When the nearest metal to an H on metal at interstitial H (charge -1) in amorphous InGaZnO4 (cooled at 3 K/ps) is calculated with HSE06 on r2SCAN geometries (remark: such values missed their lab check; a learned potential made the glass; some sites include a lasting rearrangement of the glass; most sites probably have a lower form), the arithmetic mean of the unsigned ⁷¹Ga quadrupole couplings C_Q (eQV_zz/h) at 6 such gallium sites is 14.9 MHz, the minimum magnitude of C_Q(⁷¹Ga) over 6 such Ga sites is 7.2 MHz, the upper end of the range of unsigned ⁷¹Ga quadrupole couplings C_Q at 6 such gallium sites is 27.9 MHz and the 1σ scatter in the magnitude of C_Q(⁷¹Ga) over 6 sites occupied by Ga is 8.0 MHz.